{"formula": "BiAlTeCl4", "sg": "#82", "xc": "a fit to the RPA's screening (on r²SCAN's bands)", "inverse screening length [Å⁻¹]": 1.15}
{"formula": "LaCO", "sg": "#12", "xc": "a fit to the RPA's screening (on r²SCAN's bands)", "inverse screening length [Å⁻¹]": 1.37}
{"formula": "MgZn2Se3", "sg": "Cc", "xc": "a fit to the RPA's screening (on r²SCAN's bands)", "inverse screening length [Å⁻¹]": 1.19}
{"formula": "Mg5(PO4)3F", "sg": "#176", "xc": "a fit to the RPA's screening (on r²SCAN's bands)", "inverse screening length [Å⁻¹]": 1.47}